* cubic hafnium(III) nitride (space group #225), Pt on Hf's site at the coherent twin boundary through the cations on (111): DFT (r2SCAN) (remark: not checked against measurements; the reference site may not be converged; a lower structure may be missing) segregation energy (on the site nearest the fault plane, negative if bound) 0.402 eV, segregation energy (on the lowest site near the fault, negative if bound) 0.276 eV, change in the fault energy per 1% of sites (estimated for a dilute random solution) 22.9 mJ/m²
* cubic zinc monosulfide (space group #216), interstitial Li at the intrinsic stacking fault on (111), defect charge of +1: HSE06 on r2SCAN geometries (remark: not checked against measurements) segregation energy (on the lowest site in the fault, negative if bound, from the side of the polar fault on which the guest's energy is lower) 0.062 eV, segregation energy (on the lowest site near the fault, negative if bound, from the side of the polar fault on which the guest's energy is lower) 0.017 eV
* hexagonal titanium (space group #194), Ti vacancy at the I2 stacking fault on (0001): RPBE on r2SCAN geometries (remark: not checked against measurements) segregation energy (on the site nearest the fault plane, negative if bound) -0.018 eV, segregation energy (on the lowest site near the fault, negative if bound) -0.041 eV
* cubic aluminium nitride (space group #216), Mg on Al's site at the intrinsic stacking fault on (111), defect charge of -1: HSE06 on r2SCAN geometries (VASP) (remark: not checked against measurements; uncertain by about 0.02 eV from the potential step across the fault) segregation energy (on the site nearest the fault plane, negative if bound, from the side of the polar fault on which the guest's energy is lower) 0.257 eV, segregation energy (on the lowest site near the fault, negative if bound, from the side of the polar fault on which the guest's energy is lower) -0.022 eV